We ran RPBE on rescaled r²SCAN geometries on a freestanding 0.68 nm (112) film of tetragonal As1 Nb1 (I41md, no. 109) (6 atomic layers thick, different top and bottom surfaces, ordered adsorption of F (3.2 atoms/nm²) on the Nb-terminated top only, conduction along [1-10] at 300 K) (remark: not checked against measurements; functionals differ widely on its moments; very sensitive to the Fermi level) and found that its ballistic conductance per unit width is 1.25 G₀/nm, its area-specific ballistic conductance G_bal/A is 0.142 ×10¹⁵ S/m², its ballistic G/A as a fraction of the bulk value is 2.36, its conductivity ratio σ/σ_bulk assuming equal, constant relaxation times is 0.955 and its majority-spin ballistic conductance fraction G_maj/(G_maj + G_min) is 52 %.
When the gas-phase dissociative electron attachment e⁻ + InCl2(hfac) → InCl2⁻ + hfac (hfac: hexafluoroacetylacetonato) is calculated with ωB97M-V//ωB97X-D3(BJ) (remark: not checked against measurements), the thermodynamic threshold (T = 0 K) is 0.48 eV.
When aqueous-phase Si–N bond breaking by HF in silicon nitride modeled by the SiF3-N(SiH3)2 cluster (6 extra explicit H2O, [etchant] = 1 M, associative pathway) is calculated with PBE0-D3(BJ)/SMD//B3LYP-D4 (remark: this method missed its lab check; ωB97M-V's Si-N barriers are far below those from measured etch rates), the free energy of activation ΔG_act (25 °C, max. rise from reactants or any prior minimum) is 36.0 kJ mol⁻¹ and the log₁₀(k_TST/s⁻¹) per bond (25 °C, [etchant] = 1 M) is 6.5.
We ran rev-vdW-DF2 on Si2H6* → SiH3SiH2* + H* on Si-terminated NiSi2(111) with 15.6 Si/nm² preadsorbed (lateral cell area: 1.15 nm²) (remark: this method missed its lab check on clean surfaces' barriers; it binds differently on the clean surface) and found that its ΔE_a,app (covered − clean), with gas-phase reference states is 0.20 eV.